Simulation summary

r2SCAN+rVV10 predicts that WTaSe4 [#164] has an average DOS within approximately ±0.4 eV of the Fermi level of 0.340 states/eV per atom.
LDA gives the (11-20) surface of Ni2Al5 [R-3m] (7.0 Å film) a workfunction of 4.45 eV.
PBE predicts that the (100) rutile vanadium dioxide surface (4.6 Å thick film) (remark: doubtful) has an average DOS within approximately ±0.2 eV of the Fermi level of 0.970 states/eV per atom.
r²SCAN gives nickel disilicide [#225] an average DOS within approximately ±0.2 eV of the Fermi level of 0.277 states/eV per atom and a Fermi velocity averaged over the Fermi surface of 6.839 10⁵ m/s.
PBE predicts that tetragonal scheelite BiVO4 [I41/a] has an average nearest-neighbor distance ⟨dNN⟩ of 1.859 Å, a unit cell dimension a of 5.171 Å, a lattice constant c of 11.77 Å and a mean nearest-neighbour (NN) distance of bismuth for a coordination number of 8 of 2.479 Å. In experiments on it, a = 5.147, c = 11.722 Å (tetragonal scheelite type).
r²SCAN gives the (100) D022 niobium trialuminide surface (7.7 Å thick film) an average DOS within approximately ±0.2 eV of the Fermi level of 0.534 states/eV per atom.
PBEsol gives NiFe2 [#139] a formation energy from the elements of 0.00 eV per atom.
HSE06@PBE predicts that a neutral Si-on-Sn antisite (SiSn) in ordered Si0.75Sn0.25 [#115] (+1.6% biaxial strain in the (001) plane, 32-atom supercell) has a calculated largest gap near EF of 0.906 eV and a calculated gap between the highest occupied and lowest unoccupied levels of 0.906 eV.